DFT results

DFT-r2SCAN predicts that La3CuSnS7 (P63) (at 600 kelvin) has an a-axis lattice thermal conductivity of a single 100 nm grain of 0.77 W/(m·K), a grain-interior phonon thermal conductivity parallel to b at 100 nm grain size of 0.77 W/(m·K) and a lattice thermal conductivity along the c axis within a single 100 nm grain of 0.86 W/(m·K).

r2SCAN+rVV10 and r2SCAN predicts that TmAgTe2 (P-421m) has a dimensionless Fröhlich coupling strength for electrons of 0.755, a conduction-band polaron binding energy of 14 meV, a polaron effective mass m*_p (electron) of 0.40 m0, a valence-band Fröhlich constant of 0.780, a hole-polaron binding energy E_b of 14 meV and a hole effective mass including the polaron correction of 0.45 m0.

DFT-HSE06 gives scheelite-type SrZnF4 a high-frequency dielectric constant ε_∞ of 2.14, an optical index n of 1.46, an optical anisotropy Δn of 0.004, a reflectivity below the band gap of 0.035 and an electronic polarizability α_e of 5.66 Å³ per formula unit. Experiment gives it a refractive index of 1.455 (at 589 nm).

r2SCAN + spin-orbit coupling predicts that electron transport in MnAlSi (Pnma) (remark: The undoped crystal's own electrons and holes change the coefficient by 10 μV/K or more up to 10¹⁸ per cm³ at 600 K and up to 10¹⁹ at 900 K, and the second set's often at heavier doping and lower temperature too. Those values hang on the gap, and on giving electrons and holes the same relaxation time) has a Seebeck coefficient (1e+18 cm⁻³ doping, 600 K) of -729 μV K⁻¹, a Seebeck coefficient (1e+19 cm⁻³ doping, 600 K) of -582 μV K⁻¹, a Seebeck coefficient (1e+20 cm⁻³ doping, 600 K) of -385 μV K⁻¹ and a Seebeck coefficient (1e+21 cm⁻³ doping, 600 K) of -196 μV K⁻¹.